[rev-vdW-DF2//r²SCAN+rVV10] Ru (0001), bare, reaction [C6H17N2Si]* + Hf(MeCp)2Me(OMe) → Me* + [C6H17N2Si]Hf(MeCp)2(OMe)* (Hf(MeCp)2Me(OMe) = methoxo(methyl)bis(methylcyclopentadienyl)hafnium) at a full inhibitor layer of bis(dimethylamino)dimethylsilane (bound by SiMe2(NMe2)2 → SiC6H17N2* + ½ H2; 1.9 per nm²), surface cell area 1.57 nm² (remark: not checked against measurements): reaction energy (from the separated reactants to the adsorbed products) = 0.54 eV